[sX-LDA] BaCaAl2O5 (Cm): theoretical minimum direct energy gap = 4.158 eV, median energy of optical transitions = 10.85 eV
[GAM] orthorhombic Ba3S4Sn (Pmm2): ΔH_f = -1.48 eV atom⁻¹
[r2SCAN+D3(BJ)] triclinic C2H9N5S7 (P-1) (remark: doubtful): harmonic mean of the directional hole effective masses = 2.735 m0
[AM05] tetragonal BaGa2HgPt (I-4m2): average volume per atom = 22.5 Å3/atom
[HSE06] BaCa2Sn (Cmcm): density of electronic states g(E) within roughly 0.2 eV on either side of the Fermi level = 0.214 states/eV per atom, G_Hill = 15.02 GPa, VRH Young's modulus = 37.08 GPa, Poisson's ratio (Hill) = 0.234, polycrystalline longitudinal sound velocity = 3.551 km s⁻¹, transverse elastic wave velocity in the polycrystal = 2.092 km s⁻¹
[HSEsol] hexagonal Au3BaCu2 (P6/mmm) (remark: doubtful: it relaxed to a cell whose proportions differ from the given one's by over 8%): incompressibility = 98 GPa
[r2SCAN] rhombohedral IrRu6 (R-3m), constrained to the IrCo6 lattice: density of electronic states g(E) within roughly 0.2 eV on either side of the Fermi level = 0.781 states/eV per atom
[PBEsol+DMFT] cubic FeNbO6Sr2 (Fm-3m): maximum PM-phase persistent d-shell moment = 4.663 μ_B, max. instantaneous d moment = 4.695 μ_B
[PBEsol+U] triclinic AuI6Na (P-1): theoretical minimum direct energy gap = 0.919 eV
[HSE06+D3(BJ)] monoclinic C6H8N2O2 (P21/c), biaxially strained by +2.4% in the (001) plane: theoretical minimum direct energy gap = 3.342 eV, harmonic mean of the directional hole effective masses = 3.060 m0, energy difference ΔE with respect to the unstrained lattice = 0.466 meV/atom, avg. in-plane stress (+ = tension) = 0.363 GPa
[HSE06] monoclinic GeHfN2O (Cc): theoretical minimum direct energy gap = 4.841 eV
[r2SCAN] monoclinic SnTe3Th (P21/m): incompressibility = 33 GPa